{"formula": "adsorbate-free W (110) facet", "case": "F atom (bonded to 2 W of the surface; one of 2 alike) of reacted CF3 (split into CF (on W) and 2 × F (on W)), surface concentration Γ = 0.88 nm⁻²", "xc": "r2SCAN+rVV10", "remark": "other products may be lower", "smallest r(F–W) to a substrate atom [Å]": 2.10, "d_max(F–W) to the surface [Å]": 2.12, "z − z(top heavy atom of the adsorbate-free surface) [Å]": 1.6}